Task: estimate the one-shot HSE06 on r2SCAN+rVV10 orbitals and geometries result for an unsupported 5-cation-layer HfO2 (101) slab cleaved from the tetragonal P42/nmc phase (indexed in a 3.6 × 3.6 × 5.2 Å basis, double-sided H2O adsorption, 6 per side per 45 Å² cell) (remark: the same calculation in r2SCAN+rVV10 missed its lab check).
Answer: E_surf (mean of both faces, relative to the crystal and free H2O at 0 K) -0.59 J m⁻² and average adsorption energy E_ads per H2O molecule, referenced to the clean slab (negative if favourable) -0.835 eV

Task: estimate the PBEsol on r2SCAN+rVV10 geometries result for a freestanding (100)-oriented brookite (Pbca) TiO2 film 6 cation layers thick (indexed in a 9.2 × 5.4 × 5.1 Å basis, double-sided NH3 adsorption, 1 per side per 28 Å² cell) (remark: not checked against measurements).
Answer: E_surf (mean of both faces, relative to the crystal and free NH3 at 0 K) 0.23 J m⁻² and average adsorption energy E_ads per NH3 molecule, referenced to the clean slab (negative if favourable) -1.352 eV